* low-density non-crystalline InGaZnO$_{4}$ (mass density 5.24 g/cm³), Zn atom (with a share of the trapped electrons; neighbours O at 1.93, 1.97 and 2.09 Å; nearest metal Ga at 2.51 Å; 1.72 Å from the defect) at an O vacancy (charge 0; the missing O was bonded to 1 In, 1 Ga and 1 Zn; nearest metals Ga at 1.5 Å, Zn at 1.7 Å, In at 2.3 Å, Zn at 3.0 Å and Zn at 3.2 Å): HSE06 ΔSCF on r2SCAN geometries (remark: not checked against measurements; a learned potential made the glass; the structure isn't a minimum in HSE06) core-level Zn 2p binding-energy shift (relative to its element's mean in the defect-free film) -0.44 eV
* amorphous In-Ga-Zn oxide (In:Ga:Zn = 2:1:3), Zn atom (neighbours O at 1.89, 1.90, 1.98 and 2.16 Å; nearest metal Zn at 3.00 Å), defect-free, quenched sample 1: r2SCAN ΔSCF (remark: not checked against measurements; a learned potential made the glass) core-level Zn 2p binding-energy shift (relative to its element's mean in the defect-free film) -0.04 eV
* amorphous Ga-Zn-O with Ga:Zn = 1:5, Zn atom (neighbours O at 1.97, 2.02 and 2.06 Å; H at 1.62 Å; nearest metal Zn at 2.69 Å; 1.62 Å from the defect) at interstitial H (charge -1; as H on metal; nearest metals Zn at 1.6 Å, Zn at 1.7 Å, Zn at 3.2 Å, Zn at 3.2 Å and Zn at 3.2 Å): r2SCAN ΔSCF (remark: not checked against measurements; a learned potential made the glass; usually not the lowest form at this charge; without the cell's charged background, about 0.2 eV higher per unit of positive charge) core-level Zn 2p binding-energy shift (relative to its element's mean in the defect-free film) 0.37 eV
* amorphous InGaZnO_x (In/Ga/Zn molar ratio 1/1/2), Zn atom (neighbours O at 1.90, 2.04, 2.08, 2.12 and 2.19 Å; nearest metal Ga at 2.73 Å), defect-free, quenched sample 4: LAK ΔSCF on r2SCAN geometries (remark: not checked against measurements; a learned potential made the glass) core-level Zn 2p binding-energy shift (relative to its element's mean in the defect-free film) -0.12 eV
* amorphous InGaZnO_x (In/Ga/Zn molar ratio 1/3/6), metal atom (of those within 4 Å) whose 1s level changes most at interstitial H (charge +1): r2SCAN ΔSCF (remark: not checked against measurements; a learned potential made the glass; without the cell's charged background, about 0.2 eV higher per unit of positive charge; some sites aren't minima in HSE06; some sites include a lasting rearrangement of the glass) core-level Zn 2p binding-energy shift (relative to its element's mean in the defect-free film, mean over 10 sites where that is Zn) 0.34 eV, core-level Zn 2p binding-energy shift (relative to its element's mean in the defect-free film, lowest of 10 sites where that is Zn) -0.25 eV, core-level Zn 2p binding-energy shift (relative to its element's mean in the defect-free film, highest of 10 sites where that is Zn) 1.15 eV, core-level Zn 2p binding-energy shift (relative to its element's mean in the defect-free film, mean over the 3 sites where it's bonded to 3 O) 0.69 eV, core-level Zn 2p binding-energy shift (relative to its element's mean in the defect-free film, mean over the 5 sites where it's bonded to 4 O) 0.36 eV